DFT results

DFT-PBEsol run on GaInCdGeN₄ (space group I4̄) finished: longitudinal speed of sound in a polycrystal = 6.196 km/s, transverse speed of sound in a polycrystal = 3.309 km/s, elastic Debye temperature = 466.4 K
DFT (r2SCAN) run on Ba2SrAg (space group Pnma), (010) surface, 11.1 Å film finished: work function = 2.33 eV
r2SCAN+rVV10 run on nickel tantalate (NiTa₂O₆) (space group P4₂/mnm), Ag_Ni center, substitution level 1/4 (remark: doubtful: the moment doesn't fit the electron count, so bands are partly filled on this k-mesh) finished: calculated widest gap near the Fermi level = 1.684 eV, calculated gap between filled and empty levels = 0.000 eV
DFT-PBEsol run on silver aluminum selenide (AgAlSe₂) (space group R3̄m), (112̄0) surface plane, film thickness 5.6 Å finished: electron affinity = 4.46 eV
optPBE-vdW run on Pd₂Sc₂Ca (100) (space group P4/mbm), film thickness 3.9 Å finished: work function = 3.50 eV
SevenNet-l3i5 (machine-learned potential) run on In₈Ag₄Sr (space group C2/m), neutral In_Ag center, 26-atom cell, chemical potentials of the pure elements finished: defect formation energy = 0.23 eV
SCAN run on AlGa₂As₂Sb (space group Pm), neutral V_As center (site 2 of 4), 24-atom cell, chemical potentials of the pure elements (remark: doubtful: it includes the strain energy of another functional's geometry) finished: defect formation energy = 3.81 eV
r2SCAN+D3(BJ)-ATM run on Ag₂ThRb₂Se₄ (space group C2/m), neutral V_Ag center, 27-atom simulation cell finished: calculated widest gap near the Fermi level = 1.752 eV, calculated gap between filled and empty levels = 0.000 eV
SCAN+rVV10 run on α-tantalum hemicarbide, Gd_Ta center, substitution level 1/18 finished: density of states within about 0.4 eV of the Fermi level = 0.343 states/eV per atom, spin polarisation near the Fermi level = -8.33 %, net spin moment of the cell = 7.78 μB, largest spin moment on one atom = 6.975 μB
r2SCAN+D3(BJ) run on InAt3 (space group C2/m), sheet, 2 layers finished: mean electron mass = 0.89 m_e
HISS run on Ti₂WHfO₈ (space group Cmmm) (remark: doubtful) finished: calculated smallest direct gap = 0.579 eV
DFT-PBEsol run on Mn₄LaSe₈ (space group R3̄m) finished: density of states within about 0.4 eV of the Fermi level = 0.650 states/eV per atom, spin polarisation near the Fermi level = -42.84 %, largest spin moment on one atom = 2.457 μB